[DFT-PBE] KYF4 [#166]: energy of formation = -3.71 eV per atom
[DFT (r2SCAN)] LaTaO4 [#13], +1% uniaxial deformation along [001], cell otherwise fixed: mean electron mass = 1.67 electron masses
[SevenNet-0 (machine-learned potential)] Sr2TiNbSe6 [P4/mmm]: energy of formation = -1.21 eV per atom
[rev-vdW-DF2] PbGeO2 [#36]: mean electron mass = 0.36 electron masses